Calculated properties

HSE06 hybrid DFT predicts that a Be_In center in bixbyite indium oxide (charge +1, spin 1, on the In site with 6 O at a mean 2.19 Å, about C1 symmetry, nucleus: In with 6 O at 2.11 to 2.25 Å, 2.25 Å from the atom with the most spin) (remark: a lower, rearranged state exists; the isotropic part lacks core polarization) has an A_iso(¹¹⁵In) of -31.1 MHz and an axial hyperfine parameter b for indium-115 (with A∥ = a + 2b) of -1.12 MHz.
r2SCAN on HSE06 geometries predicts that Re on Ga's site in InGaZnO4 [P2/m] (Ga and Zn ordered in rows, charge +1, spin 3/2, about C1 symmetry, nucleus: In with 6 O at 2.14 to 2.24 Å, 3.64 Å from the atom with the most spin) (remark: the isotropic part lacks core polarization) has an A_iso(¹¹⁵In) of 43.3 MHz and an axial hyperfine parameter b for indium-115 (with A∥ = a + 2b) of 1.52 MHz.